Simulation summary

the gas-phase ion-pair formation e⁻ + B(NMe2) → B⁺ + NMe2⁻ + e⁻ by B2GP-PLYP-D3(BJ)//ωB97X-D3(BJ) (remark: not checked against measurements) => thermochemical threshold energy at 0 K 13.14 eV
gas-phase dissociative attachment (e + TaF$_4$(NCO) → NCO⁻ + TaF$_4$) by PBE0-D3(BJ)//ωB97X-D3(BJ) (remark: not checked against measurements) => thermochemical threshold energy at 0 K 1.18 eV
dissociation of an isolated GeH$_2$(NH$_3$) molecule into GeH(NH$_3$) and H⁻ upon capture of a free electron by CCSD(T)//ωB97X-D3(BJ) (remark: not checked against measurements) => thermochemical threshold energy at 0 K 2.31 eV
gas-phase dissociative attachment (e + GeF$_2$(OH) → OH⁻ + GeF$_2$) by PBE0-D3(BJ)//ωB97X-D3(BJ) (remark: not checked against measurements) => thermochemical threshold energy at 0 K 0.36 eV
the gas-phase dissociative ionization e⁻ + Pd(PF3) → Pd⁺ + PF3 + 2 e⁻ by r2SCAN-D4//ωB97X-D3(BJ) (remark: not checked against measurements) => thermochemical threshold energy at 0 K 10.77 eV
the gas-phase ion-pair formation e⁻ + Zn(OH)(hfac) → Zn(hfac)⁺ + OH⁻ + e⁻, hfac: hexafluoroacetylacetonato by ωB97M-V//ωB97X-D3(BJ) (remark: not checked against measurements) => thermochemical threshold energy at 0 K 10.22 eV
gas-phase dissociative ionization e⁻ + ZnEt2(NHMe2) → ZnEt(NHMe2) + C2H5⁺ + 2 e⁻ by B2GP-PLYP-D3(BJ)//ωB97X-D3(BJ) (remark: not checked against measurements) => thermochemical threshold energy at 0 K 10.94 eV
electron-impact cracking of S(O)H gas to SO⁺ + H + 2e⁻ by r2SCAN-D4//ωB97X-D3(BJ) (remark: not checked against measurements) => thermochemical threshold energy at 0 K 12.99 eV
the gas-phase dissociative ionization e⁻ + AgCl(CO) → AgCl⁺ + CO + 2 e⁻ by r2SCAN-D4//ωB97X-D3(BJ) (remark: not checked against measurements) => thermochemical threshold energy at 0 K 11.36 eV
the gas-phase ion-pair formation e⁻ + GeH3(tBu) → GeH3⁻ + tBu⁺ + e⁻ by ωB97M-V//ωB97X-D3(BJ) (remark: not checked against measurements) => thermochemical threshold energy at 0 K 7.92 eV
the gas-phase dissociative ionization e⁻ + FeO → Fe⁺ + O + 2 e⁻ by r2SCAN-D4//ωB97X-D3(BJ) (remark: not checked against measurements; the double hybrid and the other functionals disagree; a ground state's spin is unsure) => thermochemical threshold energy at 0 K 12.68 eV
appearance of V⁺ from gas-phase VH under electron impact (co-products: H + 2 e⁻) by r2SCAN-D4//ωB97X-D3(BJ) (remark: not checked against measurements) => thermochemical threshold energy at 0 K 9.44 eV
the gas-phase dissociative ionization e⁻ + MoBr(CO) → Mo(CO)⁺ + Br + 2 e⁻ by CCSD(T)//ωB97X-D3(BJ) (remark: not checked against measurements) => thermochemical threshold energy at 0 K 10.52 eV
the gas-phase dissociative ionization e⁻ + Si(GeH3)Cl3 → SiCl3⁺ + GeH3 + 2 e⁻ by PBE0-D3(BJ)//ωB97X-D3(BJ) (remark: not checked against measurements) => thermochemical threshold energy at 0 K 11.04 eV
gas-phase dissociative ionization e⁻ + Si(iPr)Cl3 → Si(iPr)Cl2⁺ + Cl + 2 e⁻ by B2GP-PLYP-D3(BJ)//ωB97X-D3(BJ) (remark: not checked against measurements) => thermochemical threshold energy at 0 K 11.80 eV
the gas-phase ion-pair formation e⁻ + W(CO)(N2) → W(N2)⁻ + CO⁺ + e⁻ by PBE0-D3(BJ)//ωB97X-D3(BJ) (remark: not checked against measurements; a ground state's spin is unsure) => thermochemical threshold energy at 0 K 14.68 eV
SiBr$_3$⁻ production from Si$_2$Br$_6$ by gas-phase dissociative attachment (neutral fragment SiBr$_3$), parent molecule: hexabromodisilane by PBE0-D3(BJ)//ωB97X-D3(BJ) (remark: not checked against measurements) => thermochemical threshold energy at 0 K 0.05 eV
the gas-phase dissociative ionization e⁻ + AlCl2(NMe3) → AlCl(NMe3)⁺ + Cl + 2 e⁻ by ωB97M-V//ωB97X-D3(BJ) (remark: not checked against measurements) => thermochemical threshold energy at 0 K 10.58 eV
gas-phase dissociative attachment (e + MgH(NH$_2$) → NH$_2$⁻ + MgH) by B2GP-PLYP-D3(BJ)//ωB97X-D3(BJ) (remark: not checked against measurements) => thermochemical threshold energy at 0 K 2.94 eV
ionizing electron–TeH(CF$_3$) collision producing TeH + CF$_3$⁺ + 2e in the gas phase by ωB97M-V//ωB97X-D3(BJ) (remark: not checked against measurements) => thermochemical threshold energy at 0 K 11.10 eV
electron-attachment-induced dissociation of gaseous NiH into Ni⁻ and a neutral hydrogen atom by PBE0-D3(BJ)//ωB97X-D3(BJ) (remark: not checked against measurements; the double hybrid and the other functionals disagree) => thermochemical threshold energy at 0 K 1.68 eV
gas-phase dissociative ionization e⁻ + NbMe → Nb⁺ + CH3 + 2 e⁻ by PBE0-D3(BJ)//ωB97X-D3(BJ) (remark: not checked against measurements; an atom's spin-orbit lowering may be too small) => thermochemical threshold energy at 0 K 9.35 eV
the gas-phase dissociative electron attachment e⁻ + In(OAc) → In + OAc⁻ by CCSD(T)//ωB97X-D3(BJ) (remark: not checked against measurements) => thermochemical threshold energy at 0 K 1.20 eV
GaH + Cl⁺ + 2e⁻ channel in the electron ionization of gas-phase GaHCl by r2SCAN-D4//ωB97X-D3(BJ) (remark: not checked against measurements) => thermochemical threshold energy at 0 K 16.21 eV
GeBr + F⁺ + 2e⁻ channel in the electron ionization of gas-phase GeFBr by ωB97M-V//ωB97X-D3(BJ) (remark: not checked against measurements) => thermochemical threshold energy at 0 K 22.80 eV
dissociation of an isolated RuH$_2$(PF$_3$)$_3$ molecule into RuH(PF$_3$)$_3$ and H⁻ upon capture of a free electron by r2SCAN-D4//ωB97X-D3(BJ) (remark: not checked against measurements) => thermochemical threshold energy at 0 K 2.34 eV
reaction Ga(OH$_2$)(g) + e⁻ → Ga⁻(g) + H$_2$O⁺(g) + e⁻ by ωB97M-V//ωB97X-D3(BJ) (remark: not checked against measurements; an atom's spin-orbit lowering may be too small) => thermochemical threshold energy at 0 K 12.48 eV
gas-phase dissociative attachment (e + RuF(CO)$_4$ → CO + RuF(CO)$_3$⁻) by ωB97M-V//ωB97X-D3(BJ) (remark: not checked against measurements) => thermochemical threshold energy at 0 K -1.58 eV
gas-phase dissociative electron attachment e⁻ + NMe2Pr → (CH3)2NCHCH2CH3 + H⁻, parent molecule: N,N-dimethylpropylamine by B2GP-PLYP-D3(BJ)//ωB97X-D3(BJ) (remark: not checked against measurements) => thermochemical threshold energy at 0 K 3.29 eV
the gas-phase dissociative electron attachment e⁻ + WCl2(OH) → WCl(OH) + Cl⁻ by r2SCAN-D4//ωB97X-D3(BJ) (remark: not checked against measurements; a ground state's spin is unsure) => thermochemical threshold energy at 0 K 1.18 eV
electron-impact cracking of CHF$_2$ gas to CF$_2$⁺ + H + 2e⁻ by B2GP-PLYP-D3(BJ)//ωB97X-D3(BJ) (remark: not checked against measurements) => thermochemical threshold energy at 0 K 14.02 eV
the gas-phase ion-pair formation e⁻ + NbO(OMe) → Nb(OMe)⁺ + O⁻ + e⁻ by ωB97M-V//ωB97X-D3(BJ) (remark: not checked against measurements) => thermochemical threshold energy at 0 K 12.01 eV